Calculated properties

crystal & symmetry & functional & mass enhancement by the Gutzwiller approximation & root-mean-square local moment along one axis by the Gutzwiller approximation, on the most magnetic site [μB] \\
\hline
Co7Pt6 & #166 & r2SCAN+Gutzwiller & 1.23 & 1.47 \\